With r2SCAN+rVV10 on rescaled rev-vdW-DF2 geometries, we obtain for Pd in place of one Co atom 0.1 Å below the Co/Si-terminated CoSi(100) surface (remark: the same calculation in rev-vdW-DF2 missed its lab check on pure metals; the slab may have a lower magnetic state; the clean slab may be magnetic) a substitution energy (Pd taken from solid Pd, Co returned to ferromagnetic solid Co) of -0.76 eV.
With r2SCAN+rVV10 on rescaled rev-vdW-DF2 geometries, we obtain for the Mo(111) slab with a single Mg-for-Mo substitution at 2.5 Å depth (remark: the same calculation in rev-vdW-DF2 missed its lab check on pure metals) a substitution energy (Mg taken from solid Mg, Mo returned to solid Mo) of 1.37 eV and a segregation energy (from the like site 5.2 Å deep, negative if this site is favored) of -0.04 eV.